formula	theory	d_min (film–substrate) [Å]	interface dipole [eV]
L-Mg2NF(001) with a cubic NdSe(100) overlayer	r2SCAN+rVV10	2.67	0.83
Im-3m Mo(110) on P-43m Cu3NbS4(110)	r2SCAN+rVV10	2.36	-0.90